Hf<sub>2</sub>Zr<sub>3</sub>N<sub>4</sub> (P-3m1) by TM (remark: doubtful) → density of states within about 0.2 eV of the Fermi energy 0.439 states/eV per atom